Computed values

HfNiAs₂ [#62]; r2SCAN+rVV10; formation energy per atom -0.68 eV per atom